Relaxed structures from a DFT study of Be on Al's site next to Ca on Al's site in AlN (P63mc)

They can include metastable forms and reference structures, such as a clean host or a free molecule. Learned potentials proposed many of the starting structures, and made any amorphous part.

A periodic cell (Al148BeCaN150), relaxed in HSE06:
300
Lattice="15.5237 0 0 -7.7618 13.4439 0 0 0 14.9044" pbc="T T T"
Al -0.002 1.797 0
Al 3.106 1.797 0
Al 9.315 1.781 -0.001
Al -1.555 4.481 0.001
Al 1.552 4.484 0
Al 4.656 4.483 0.007
Al 7.768 4.476 0.015
Al -3.11 7.171 0.002
Al -0.004 7.171 0.005
Al 3.1 7.168 0.009
Al 9.324 7.18 0.015
Al -1.555 9.859 0.007
Al 1.551 9.855 0
Al 4.656 9.863 0.01
Al 7.758 9.873 0.004
Al -0.002 12.543 0.001
Al 3.104 12.542 -0.001
Al -6.21 12.557 0.001
Al -3.104 12.555 0.001
Al 6.208 12.553 -0.001
N -0.001 1.796 1.898
N 3.107 1.794 1.898
N 6.211 1.79 1.893
N 9.315 1.782 1.894
N 12.42 1.791 1.894
N -1.553 4.484 1.899
N 1.551 4.482 1.898
N 4.66 4.479 1.907
N 7.766 4.472 1.908
N 10.87 4.477 1.89
N -3.102 7.172 1.896
N -0.004 7.168 1.903
N 3.102 7.168 1.91
N 6.212 7.17 1.88
N 9.323 7.175 1.912
N -4.647 9.868 1.891
N -1.555 9.856 1.904
N 1.547 9.855 1.898
N 4.656 9.858 1.909
N 7.76 9.869 1.9
N -0.002 12.542 1.898
N 3.103 12.541 1.896
N -6.207 12.553 1.898
N -3.102 12.552 1.899
N 6.208 12.552 1.896
Al 1.554 0.9 2.483
Al 4.659 0.899 2.484
Al 7.76 0.89 2.479
Al 10.87 0.888 2.478
Al 13.973 0.896 2.484
Al 0.002 3.586 2.485
Al 3.105 3.587 2.483
Al 6.209 3.579 2.482
Al 9.319 3.573 2.472
Al 12.422 3.58 2.478
Al -1.555 6.274 2.49
Al 1.552 6.273 2.487
Al 4.668 6.279 2.483
Al 7.755 6.275 2.467
Al 10.874 6.268 2.472
Al -3.108 8.963 2.49
Al -0.001 8.961 2.488
Al 3.103 8.962 2.484
Al 6.213 8.954 2.482
Al 9.318 8.982 2.462
Al 1.552 11.646 2.483
Al -4.655 11.658 2.484
Al -1.555 11.65 2.486
Al 4.66 11.65 2.483
Al 7.761 11.658 2.483
N 9.322 8.989 4.342
N 1.554 0.902 4.379
N 4.66 0.898 4.383
N 7.759 0.885 4.376
N 10.874 0.884 4.374
N 13.974 0.896 4.383
N 0.001 3.587 4.384
N 3.105 3.587 4.379
N 6.213 3.576 4.375
N 9.323 3.564 4.364
N 12.425 3.576 4.375
N -1.559 6.274 4.394
N 1.55 6.272 4.384
N 4.675 6.279 4.398
N 7.764 6.267 4.376
N 10.878 6.26 4.363
N 6.219 8.948 4.396
N -3.111 8.955 4.395
N -0.003 8.959 4.387
N 3.102 8.962 4.376
N -1.556 11.646 4.384
N 1.552 11.644 4.38
N 4.663 11.648 4.377
N -4.654 11.657 4.382
N 7.763 11.66 4.377
Al 7.773 4.463 4.932
Al 10.868 4.465 4.94
Al 9.327 7.198 4.877
Al 0.002 1.793 4.968
Al 3.107 1.796 4.967
Al 6.213 1.789 4.969
Al 9.318 1.77 4.951
Al 12.42 1.784 4.965
Al -1.552 4.476 4.966
Al 1.556 4.481 4.971
Al 4.663 4.477 4.96
Al -3.115 7.163 4.975
Al 0 7.167 4.972
Al 3.107 7.171 4.962
Al 6.228 7.163 5.009
Al -4.664 9.867 4.971
Al -1.555 9.854 4.97
Al 1.554 9.853 4.97
Al 4.658 9.854 4.958
Al 7.773 9.866 4.96
Al 0 12.538 4.965
Al 3.108 12.535 4.964
Al 6.211 12.545 4.97
Al -6.209 12.554 4.966
Al -3.105 12.551 4.969
N 9.352 7.232 6.733
N 9.319 1.75 6.842
N 4.669 4.464 6.846
N 7.797 4.451 6.83
N 10.859 4.46 6.835
N 3.103 7.172 6.849
N 4.652 9.853 6.843
N 7.788 9.876 6.846
N 0 1.796 6.866
N 3.108 1.795 6.862
N 6.22 1.796 6.872
N 12.416 1.788 6.866
N -1.558 4.479 6.867
N 1.555 4.482 6.87
N -3.143 7.15 6.905
N -0.016 7.163 6.873
N -1.564 9.848 6.87
N 1.547 9.848 6.868
N -4.661 9.871 6.872
N -0.003 12.532 6.862
N 3.105 12.529 6.859
N 6.209 12.547 6.868
N -6.205 12.56 6.861
N -3.103 12.554 6.868
N 6.283 7.138 6.976
Al 7.932 6.242 7.329
Al 7.763 0.878 7.446
Al 10.872 0.87 7.446
Al 9.33 3.525 7.428
Al 6.228 3.599 7.437
Al 12.411 3.581 7.438
Al -1.57 6.266 7.442
Al 10.785 6.257 7.371
Al -3.125 8.966 7.441
Al -1.558 11.647 7.447
Al 1.556 0.904 7.452
Al 4.66 0.905 7.451
Al 13.973 0.895 7.452
Al 0.001 3.587 7.453
Al 3.113 3.585 7.454
Al 1.554 6.276 7.455
Al 4.636 6.25 7.464
Al -0.005 8.958 7.452
Al 3.111 8.957 7.454
Al 6.227 9.014 7.458
Al 9.313 8.962 7.478
Al 1.553 11.64 7.451
Al 4.66 11.639 7.457
Al -4.66 11.663 7.454
Al 7.77 11.66 7.456
N 8.624 6.093 9.212
N 10.242 6.11 9.226
N 1.555 0.914 9.349
N 7.75 0.868 9.347
N 10.879 0.861 9.345
N 13.967 0.914 9.349
N 9.349 3.415 9.32
N 3.094 3.56 9.35
N 12.389 3.613 9.342
N 6.271 3.655 9.347
N 4.511 6.184 9.298
N -3.129 8.98 9.346
N 6.226 9.179 9.291
N -1.564 11.65 9.345
N 7.786 11.707 9.35
N 4.669 0.917 9.351
N -0.016 3.597 9.351
N -1.615 6.276 9.351
N 1.508 6.276 9.351
N 9.304 8.942 9.382
N -0.02 8.96 9.353
N 3.102 8.962 9.351
N 1.543 11.642 9.352
N -4.655 11.666 9.354
N 4.643 11.674 9.35
Ca 6.509 7.064 9.805
Al 9.322 1.693 9.947
Al -0.001 1.8 9.935
Al 3.104 1.793 9.942
Al 6.226 1.815 9.929
Al 12.409 1.79 9.929
Al 7.924 4.382 9.944
Al 10.788 4.402 9.936
Al -1.572 4.474 9.941
Al 1.553 4.484 9.933
Al 4.635 4.48 9.936
Al -0.009 7.172 9.94
Al 3.099 7.157 9.934
Al 1.553 9.848 9.937
Al -4.698 9.873 9.946
Al -1.554 9.88 9.938
Al 4.667 9.874 9.935
Al 7.772 9.915 9.94
Al -0.01 12.53 9.937
Al 3.104 12.529 9.941
Al -6.202 12.575 9.942
Al -3.104 12.563 9.937
Al 6.206 12.554 9.931
Al -3.003 7.288 10.001
Be 9.374 7.369 10.091
N -0.003 1.8 11.833
N 3.106 1.797 11.839
N 6.219 1.807 11.827
N 9.314 1.776 11.842
N 12.411 1.798 11.828
N -1.562 4.483 11.833
N 1.55 4.484 11.834
N 4.66 4.48 11.837
N 7.788 4.496 11.82
N 10.856 4.484 11.82
N -3.13 7.17 11.825
N -0.021 7.168 11.834
N 3.097 7.169 11.84
N 9.31 7.208 11.81
N -4.66 9.877 11.842
N -1.565 9.855 11.833
N 1.544 9.852 11.836
N 4.652 9.861 11.841
N 7.758 9.884 11.846
N -0.006 12.541 11.835
N 3.099 12.542 11.839
N -6.207 12.564 11.84
N -3.101 12.559 11.834
N 6.204 12.557 11.833
N 6.232 7.165 12.039
Al 1.552 0.908 12.425
Al 4.662 0.909 12.418
Al 7.756 0.89 12.424
Al 10.87 0.885 12.426
Al 13.968 0.901 12.416
Al 0 3.589 12.42
Al 3.108 3.592 12.423
Al 6.216 3.604 12.414
Al 9.317 3.57 12.435
Al 12.411 3.586 12.419
Al -1.558 6.264 12.432
Al 1.551 6.277 12.421
Al 4.665 6.282 12.437
Al 10.819 6.285 12.404
Al -3.124 8.985 12.436
Al -0.006 8.962 12.424
Al 3.108 8.959 12.421
Al 6.21 8.965 12.442
Al 9.301 8.976 12.419
Al 1.549 11.644 12.423
Al 4.658 11.647 12.422
Al -4.659 11.669 12.423
Al -1.559 11.653 12.425
Al 7.759 11.666 12.424
Al 7.795 6.294 12.474
N 1.552 0.905 14.321
N 4.66 0.902 14.315
N 7.759 0.892 14.318
N 10.869 0.893 14.32
N 13.97 0.903 14.314
N -0.004 3.59 14.317
N 3.103 3.587 14.321
N 6.217 3.591 14.316
N 9.318 3.576 14.322
N 12.416 3.587 14.313
N -1.561 6.276 14.318
N 1.542 6.277 14.321
N 4.636 6.264 14.345
N 10.867 6.275 14.308
N -3.107 8.962 14.319
N -0.007 8.961 14.32
N 3.103 8.962 14.325
N 6.209 8.991 14.347
N 9.314 8.971 14.328
N -1.556 11.649 14.32
N 1.548 11.648 14.32
N -4.655 11.662 14.319
N 4.656 11.656 14.322
N 7.764 11.667 14.322
N 7.796 6.26 14.363
Al 6.211 1.797 14.901
Al 12.419 1.792 14.902
Al 10.867 4.483 14.9
Al 6.209 7.174 14.86
Al -4.659 9.87 14.902

A periodic cell (Al148BeCaN150, charge -1, net moment 1 μB), relaxed in HSE06:
300
Lattice="15.5237 0 0 -7.7618 13.4439 0 0 0 14.9044" pbc="T T T"
Al -0.009 1.793 0.001
Al 3.103 1.79 0.001
Al -1.556 4.473 0.001
Al 1.546 4.478 0.002
Al 4.646 4.491 0.006
Al 10.879 4.492 0.005
Al 3.116 7.143 0.006
Al -3.111 7.157 0.007
Al -0.001 7.174 0
Al 6.208 7.175 -0.001
Al 9.314 7.171 0
Al -1.594 9.841 0
Al 1.622 9.772 0.022
Al 7.755 9.864 -0.001
Al -6.236 12.552 0.004
Al 6.179 12.554 0.003
Be 3.213 12.573 0.051
N -0.003 1.795 1.9
N 3.101 1.793 1.901
N 6.204 1.799 1.905
N 9.309 1.802 1.903
N 12.417 1.793 1.899
N -1.553 4.482 1.899
N 1.549 4.482 1.9
N 4.65 4.485 1.905
N 7.76 4.484 1.899
N 10.87 4.487 1.904
N -3.106 7.167 1.905
N -0.001 7.175 1.899
N 3.103 7.166 1.903
N 6.207 7.171 1.899
N 9.314 7.172 1.9
N -4.659 9.859 1.899
N -1.558 9.854 1.905
N 1.555 9.857 1.902
N 4.654 9.855 1.898
N 7.76 9.86 1.898
N -6.218 12.55 1.903
N -3.112 12.547 1.906
N 3.098 12.544 1.851
N 6.207 12.55 1.9
N 0.007 12.543 2.148
Al 10.856 0.871 2.447
Al 1.549 0.897 2.484
Al 4.66 0.894 2.484
Al 7.761 0.905 2.522
Al 13.964 0.897 2.479
Al -0.003 3.584 2.485
Al 3.102 3.584 2.485
Al 6.208 3.586 2.485
Al 9.315 3.584 2.483
Al 12.416 3.58 2.48
Al -1.553 6.274 2.485
Al 1.549 6.274 2.486
Al 4.658 6.274 2.489
Al 7.761 6.274 2.481
Al 10.865 6.274 2.488
Al -3.108 8.962 2.488
Al -0.004 8.971 2.49
Al 3.11 8.961 2.492
Al 6.206 8.966 2.48
Al 9.312 8.965 2.482
Al -4.661 11.654 2.484
Al -1.556 11.652 2.52
Al 1.586 11.662 2.53
Al 4.631 11.665 2.451
Al 7.753 11.653 2.482
N 1.55 0.898 4.383
N 4.656 0.897 4.39
N 7.759 0.929 4.422
N 10.864 0.894 4.373
N 13.973 0.898 4.378
N -0.001 3.586 4.383
N 3.102 3.586 4.384
N 6.206 3.592 4.386
N 9.316 3.593 4.384
N 12.42 3.588 4.38
N -1.552 6.273 4.383
N 1.551 6.273 4.383
N 4.657 6.275 4.385
N 7.761 6.276 4.381
N 10.865 6.276 4.386
N -3.109 8.958 4.388
N 0 8.963 4.391
N 3.106 8.955 4.387
N 6.21 8.962 4.379
N 9.312 8.963 4.382
N -1.582 11.635 4.423
N 1.583 11.633 4.427
N -4.665 11.651 4.386
N 4.66 11.652 4.371
N 7.761 11.65 4.381
Al 0.001 12.548 4.917
Al -0.003 1.792 4.967
Al 3.103 1.792 4.967
Al 6.206 1.8 4.981
Al 9.32 1.799 4.97
Al 12.415 1.791 4.953
Al -1.554 4.48 4.967
Al 1.55 4.48 4.969
Al 4.655 4.482 4.968
Al 7.762 4.483 4.966
Al 10.868 4.483 4.966
Al -3.106 7.168 4.969
Al -0.001 7.169 4.968
Al 3.105 7.167 4.969
Al 6.21 7.172 4.967
Al 9.313 7.171 4.968
Al -4.66 9.859 4.968
Al -1.559 9.854 4.983
Al 1.558 9.852 4.985
Al 4.659 9.863 4.957
Al 7.761 9.86 4.965
Al -6.214 12.548 4.966
Al -3.114 12.547 4.981
Al 6.207 12.548 4.955
Al 3.117 12.55 4.973
N 0.001 12.547 6.848
N -0.001 1.793 6.865
N 3.1 1.794 6.864
N 6.205 1.796 6.878
N 9.318 1.798 6.87
N 12.424 1.796 6.853
N -1.552 4.481 6.866
N 1.551 4.48 6.867
N 4.655 4.482 6.865
N 7.762 4.484 6.864
N 10.869 4.483 6.865
N -3.104 7.168 6.867
N 0 7.165 6.865
N 3.105 7.166 6.866
N 6.211 7.17 6.866
N 9.314 7.171 6.866
N -4.659 9.858 6.866
N -1.553 9.854 6.88
N 1.555 9.851 6.881
N 4.661 9.856 6.856
N 7.762 9.859 6.865
N -6.211 12.549 6.865
N -3.11 12.549 6.878
N 3.112 12.55 6.873
N 6.213 12.549 6.856
Al 7.765 0.889 7.444
Al 10.873 0.903 7.44
Al 13.969 0.896 7.447
Al 9.315 3.588 7.45
Al 12.419 3.583 7.449
Al 3.113 8.959 7.448
Al 4.665 11.649 7.441
Al -1.544 11.657 7.447
Al 1.548 11.656 7.441
Al 7.761 11.653 7.449
Al 1.551 0.896 7.452
Al 4.652 0.899 7.451
Al -0.001 3.584 7.453
Al 3.104 3.584 7.452
Al 6.21 3.589 7.451
Al -1.553 6.272 7.453
Al 1.552 6.272 7.452
Al 4.659 6.272 7.451
Al 7.763 6.274 7.453
Al 10.866 6.273 7.452
Al -3.108 8.961 7.454
Al -0.001 8.956 7.451
Al 6.211 8.963 7.45
Al 9.314 8.963 7.453
Al -4.661 11.651 7.453
N 1.551 0.896 9.349
N 4.651 0.899 9.341
N 10.876 0.905 9.326
N 13.97 0.896 9.346
N 3.104 3.585 9.349
N 6.211 3.591 9.344
N 9.315 3.59 9.344
N 12.42 3.584 9.348
N 1.553 6.272 9.35
N 4.661 6.272 9.347
N 10.867 6.275 9.348
N -3.109 8.961 9.347
N 0 8.953 9.342
N 3.117 8.956 9.342
N 6.212 8.962 9.349
N -4.661 11.649 9.347
N 4.671 11.645 9.33
N 7.762 11.651 9.347
N 7.766 0.89 9.355
N -0.001 3.584 9.35
N -1.552 6.272 9.351
N 7.763 6.274 9.351
N 9.314 8.963 9.351
N -1.544 11.656 9.358
N 1.553 11.652 9.353
Al -0.003 1.79 9.937
Al 3.103 1.792 9.939
Al 6.206 1.795 9.921
Al 9.327 1.794 9.927
Al 12.417 1.791 9.943
Al -1.554 4.479 9.939
Al 1.552 4.479 9.938
Al 4.659 4.479 9.936
Al 7.764 4.48 9.939
Al 10.868 4.481 9.936
Al -3.105 7.169 9.937
Al 0 7.167 9.939
Al 3.109 7.165 9.932
Al 6.211 7.17 9.938
Al 9.315 7.17 9.938
Al 1.558 9.846 9.907
Al -4.657 9.86 9.94
Al -1.551 9.854 9.925
Al 4.662 9.863 9.937
Al 7.763 9.86 9.938
Al -6.211 12.547 9.938
Al 6.209 12.547 9.938
Al -3.108 12.551 9.926
Al 3.125 12.558 9.895
Al 0.006 12.548 9.966
N -0.002 1.793 11.833
N 3.1 1.794 11.835
N 6.192 1.803 11.803
N 9.342 1.801 11.809
N 12.418 1.79 11.838
N -1.553 4.48 11.836
N 1.55 4.48 11.835
N 4.654 4.481 11.83
N 7.764 4.48 11.836
N 10.872 4.486 11.829
N -3.104 7.166 11.831
N 0.002 7.167 11.838
N 3.108 7.158 11.826
N 6.21 7.172 11.835
N 9.315 7.171 11.835
N -1.55 9.839 11.81
N 1.566 9.83 11.798
N -4.656 9.86 11.837
N 4.658 9.865 11.834
N 7.762 9.86 11.835
N -6.215 12.549 11.833
N 6.21 12.548 11.832
N -3.118 12.556 11.811
N 3.144 12.563 11.767
N 0.026 12.539 11.911
Al 1.644 11.627 12.318
Al 1.549 0.896 12.423
Al 4.66 0.897 12.419
Al 13.968 0.895 12.424
Al 7.767 0.96 12.411
Al -0.002 3.583 12.421
Al 3.105 3.584 12.422
Al 6.207 3.586 12.426
Al 9.324 3.584 12.426
Al 12.416 3.579 12.426
Al -1.554 6.272 12.422
Al 1.554 6.271 12.421
Al 4.66 6.269 12.42
Al 7.763 6.273 12.424
Al 10.868 6.272 12.423
Al 3.118 8.947 12.409
Al -3.104 8.958 12.424
Al 0.005 8.967 12.411
Al 6.208 8.967 12.425
Al 9.314 8.964 12.424
Al -1.592 11.628 12.42
Al -4.661 11.656 12.427
Al 4.65 11.666 12.447
Al 7.756 11.655 12.425
Al 10.867 0.876 12.456
N 7.761 1.163 14.237
N 2.014 11.484 14.202
N 10.854 0.838 14.344
N 1.544 0.901 14.321
N 4.654 0.9 14.319
N 13.969 0.9 14.319
N -0.002 3.585 14.318
N 3.098 3.588 14.321
N 6.183 3.632 14.319
N 9.342 3.631 14.318
N 12.419 3.577 14.323
N -1.551 6.272 14.321
N 1.55 6.272 14.321
N 4.659 6.272 14.317
N 7.761 6.282 14.32
N 10.867 6.276 14.319
N -3.129 8.923 14.319
N 3.143 8.909 14.306
N 0.015 8.984 14.319
N 6.206 8.968 14.32
N 9.307 8.963 14.32
N -1.742 11.54 14.253
N -4.707 11.654 14.321
N 4.635 11.669 14.331
N 7.74 11.656 14.321
Ca 0.165 12.514 14.821
Al 6.207 1.836 14.901
Al 9.338 1.828 14.897
Al 12.389 1.76 14.902
Al 7.764 4.482 14.899
Al -4.662 9.861 14.901
Al 4.651 9.884 14.902
Al -3.133 12.533 14.902

A periodic cell (Al148BeCaN150, charge -2), relaxed in HSE06:
300
Lattice="15.5237 0 0 -7.7618 13.4439 0 0 0 14.9044" pbc="T T T"
Al -0.005 1.792 0.003
Al 3.105 1.791 0
Al 6.217 1.788 -0.001
Al -1.558 4.474 0.002
Al 1.551 4.482 0.006
Al 4.658 4.482 0
Al 7.767 4.473 0.006
Al 10.868 4.47 0.001
Al -3.104 7.169 0.003
Al 0.003 7.178 0.002
Al 3.102 7.174 0.003
Al 6.209 7.174 0.003
Al 9.314 7.17 0.003
Al -4.657 9.858 0.003
Al -1.542 9.863 0.001
Al 7.749 9.866 0.001
Al -6.213 12.546 0.003
Al -3.095 12.547 0.006
Al 4.643 9.86 0.077
Be 3.108 12.545 0.126
Al 6.201 12.559 0.077
N 0.009 1.804 1.903
N 3.106 1.794 1.9
N 6.206 1.794 1.899
N 9.305 1.804 1.9
N 12.423 1.795 1.904
N -1.552 4.484 1.901
N 1.554 4.48 1.904
N 4.657 4.479 1.9
N 7.76 4.481 1.903
N 10.867 4.484 1.9
N -3.105 7.17 1.902
N -0.003 7.168 1.901
N 3.099 7.156 1.903
N 6.215 7.159 1.904
N 9.316 7.169 1.902
N -4.655 9.857 1.902
N -1.555 9.857 1.9
N 1.553 9.854 1.904
N 7.763 9.858 1.907
N -6.197 12.548 1.904
N -3.105 12.549 1.903
N -0.015 12.549 1.9
N 3.05 12.579 1.911
N 4.656 9.789 1.964
N 6.269 12.583 1.964
Al 4.632 11.666 2.299
Al 1.552 0.897 2.484
Al 4.659 0.897 2.484
Al 7.765 0.894 2.475
Al 10.858 0.884 2.464
Al 13.977 0.912 2.502
Al 0 3.588 2.485
Al 3.105 3.584 2.485
Al 6.21 3.583 2.484
Al 9.314 3.582 2.479
Al 12.418 3.579 2.477
Al -1.553 6.274 2.485
Al 1.549 6.272 2.485
Al 4.657 6.273 2.484
Al 7.764 6.27 2.485
Al 10.867 6.272 2.485
Al 3.094 8.95 2.502
Al -3.103 8.963 2.485
Al 0.004 8.966 2.477
Al 6.215 8.95 2.505
Al 9.314 8.963 2.484
Al -4.653 11.652 2.485
Al -1.55 11.653 2.479
Al 1.558 11.664 2.464
Al 7.775 11.653 2.505
N 4.657 11.651 4.318
N 1.555 0.898 4.382
N 4.656 0.897 4.384
N 7.756 0.899 4.375
N 10.864 0.909 4.379
N 13.975 0.911 4.396
N 0.001 3.589 4.384
N 3.105 3.585 4.385
N 6.208 3.585 4.384
N 9.313 3.591 4.379
N 12.419 3.594 4.377
N -1.554 6.275 4.384
N 1.549 6.271 4.384
N 4.657 6.27 4.382
N 7.764 6.272 4.384
N 10.867 6.275 4.384
N -3.106 8.961 4.384
N -0.008 8.958 4.377
N 3.094 8.952 4.396
N 6.221 8.954 4.398
N 9.32 8.959 4.382
N -1.558 11.649 4.379
N 1.54 11.647 4.379
N 7.775 11.646 4.398
N -4.655 11.65 4.384
Al 4.655 9.879 4.931
Al 3.117 12.541 4.918
Al 6.191 12.539 4.931
Al 0.002 1.795 4.97
Al 3.105 1.792 4.971
Al 6.211 1.792 4.968
Al 9.313 1.792 4.955
Al 12.414 1.797 4.956
Al -1.555 4.481 4.968
Al 1.551 4.482 4.97
Al 4.657 4.481 4.971
Al 7.763 4.48 4.968
Al 10.866 4.481 4.966
Al -3.105 7.17 4.97
Al -0.001 7.172 4.968
Al 3.104 7.167 4.97
Al 6.209 7.167 4.971
Al 9.314 7.17 4.97
Al -4.657 9.859 4.97
Al -1.552 9.859 4.966
Al 1.546 9.86 4.956
Al 7.767 9.856 4.97
Al -6.207 12.549 4.971
Al -3.104 12.547 4.968
Al 0 12.548 4.955
N 9.304 1.798 6.85
N 12.419 1.804 6.847
N 1.543 9.853 6.847
N 4.656 9.864 6.847
N 3.106 12.547 6.839
N 6.205 12.546 6.847
N -0.01 12.553 6.85
N 0.007 1.797 6.863
N 3.105 1.794 6.869
N 6.207 1.794 6.867
N -1.553 4.483 6.866
N 1.552 4.481 6.867
N 4.656 4.48 6.869
N 7.76 4.482 6.865
N 10.866 4.483 6.864
N -3.106 7.171 6.869
N -0.003 7.17 6.866
N 3.104 7.162 6.863
N 6.208 7.163 6.864
N 9.315 7.17 6.867
N -4.657 9.858 6.867
N -1.555 9.859 6.864
N 7.769 9.855 6.859
N -3.106 12.549 6.865
N -6.204 12.552 6.864
Al 10.865 0.9 7.419
Al 13.966 0.898 7.431
Al 3.1 8.966 7.431
Al 6.208 8.965 7.435
Al 1.548 11.65 7.419
Al 7.759 11.651 7.435
Al 1.551 0.896 7.457
Al 4.657 0.896 7.455
Al 7.764 0.895 7.45
Al -0.002 3.585 7.454
Al 3.104 3.585 7.456
Al 6.21 3.585 7.455
Al 9.313 3.582 7.451
Al 12.417 3.583 7.454
Al -1.553 6.274 7.456
Al 1.551 6.275 7.454
Al 4.656 6.275 7.457
Al 7.761 6.274 7.455
Al 10.865 6.273 7.456
Al -3.105 8.964 7.456
Al 0.001 8.965 7.454
Al 9.313 8.963 7.458
Al -4.658 11.652 7.455
Al -1.551 11.653 7.451
Al 4.653 11.654 7.459
N 7.762 0.896 9.348
N 10.863 0.925 9.297
N 13.97 0.918 9.316
N -0.001 3.591 9.348
N 9.312 3.59 9.345
N 1.547 6.271 9.348
N 7.764 6.272 9.349
N 3.085 8.953 9.316
N 6.223 8.953 9.319
N -4.654 11.65 9.349
N 1.525 11.64 9.297
N 7.777 11.644 9.319
N -1.558 11.65 9.345
N 1.551 0.897 9.354
N 4.656 0.896 9.352
N 3.104 3.586 9.353
N 6.209 3.586 9.352
N 12.418 3.59 9.351
N -1.554 6.275 9.353
N 4.656 6.274 9.354
N 10.866 6.274 9.353
N -3.106 8.962 9.353
N -0.005 8.961 9.351
N 9.317 8.961 9.354
N 4.65 11.655 9.373
Al -0.007 1.794 9.939
Al 3.103 1.792 9.943
Al 6.212 1.791 9.941
Al 9.319 1.792 9.944
Al 12.411 1.784 9.933
Al -1.555 4.48 9.941
Al 1.549 4.483 9.94
Al 4.657 4.483 9.943
Al 7.764 4.481 9.941
Al 10.864 4.479 9.94
Al -3.106 7.17 9.94
Al 0 7.173 9.941
Al 3.099 7.175 9.939
Al 6.211 7.174 9.942
Al 9.313 7.17 9.941
Al 4.653 9.826 9.93
Al -4.658 9.86 9.941
Al -1.551 9.862 9.94
Al 1.556 9.87 9.933
Al 7.754 9.863 9.933
Al -6.212 12.544 9.942
Al -3.104 12.546 9.941
Al 0.003 12.543 9.944
Al 3.055 12.576 9.905
Al 6.235 12.567 9.93
N 2.833 12.704 11.704
N 0.028 1.84 11.833
N 3.109 1.796 11.838
N 6.201 1.797 11.835
N 9.28 1.845 11.834
N 12.412 1.787 11.833
N -1.557 4.486 11.839
N 1.551 4.482 11.836
N 4.656 4.476 11.838
N 7.76 4.484 11.837
N 10.867 4.486 11.839
N 3.077 7.122 11.833
N 6.234 7.126 11.837
N -3.106 7.17 11.837
N -0.006 7.171 11.839
N 9.319 7.169 11.84
N 4.653 9.608 11.752
N -4.654 9.855 11.84
N -1.557 9.856 11.839
N 1.553 9.867 11.833
N 7.761 9.859 11.836
N -6.159 12.548 11.837
N -3.108 12.547 11.837
N -0.063 12.551 11.834
N 6.425 12.677 11.752
Al 1.552 0.898 12.417
Al 4.657 0.895 12.423
Al 7.76 0.897 12.419
Al 10.811 0.91 12.449
Al 14.008 0.923 12.414
Al 0.003 3.601 12.428
Al 3.103 3.586 12.423
Al 6.21 3.585 12.423
Al 9.308 3.598 12.433
Al 12.415 3.572 12.426
Al -1.555 6.275 12.426
Al 1.54 6.263 12.428
Al 4.656 6.273 12.417
Al 7.771 6.263 12.429
Al 10.869 6.273 12.426
Al 3.1 8.918 12.414
Al 6.204 8.923 12.416
Al -3.103 8.96 12.426
Al 0.009 8.973 12.426
Al 9.308 8.966 12.423
Al -4.643 11.649 12.429
Al -1.567 11.65 12.433
Al 1.513 11.693 12.449
Al 7.793 11.676 12.416
Ca 4.591 11.689 12.522
N 10.867 0.845 14.338
N 1.554 0.898 14.321
N 4.657 0.896 14.322
N 7.759 0.898 14.318
N 13.98 0.898 14.322
N 0.001 3.591 14.326
N 3.104 3.585 14.322
N 6.209 3.585 14.322
N 9.316 3.58 14.329
N 12.419 3.574 14.324
N -1.553 6.274 14.324
N 1.548 6.27 14.326
N 4.656 6.272 14.321
N 7.766 6.269 14.328
N 10.869 6.272 14.324
N -3.102 8.962 14.324
N 0.009 8.968 14.324
N 3.108 8.954 14.322
N 6.203 8.963 14.327
N 9.313 8.963 14.324
N -4.651 11.65 14.328
N -1.547 11.653 14.329
N 1.597 11.676 14.338
N 7.759 11.656 14.327
N 4.613 11.677 14.76
Al 12.395 1.746 14.899
Al 9.342 1.753 14.901
Al 1.581 9.903 14.899
Al 0.048 12.543 14.901
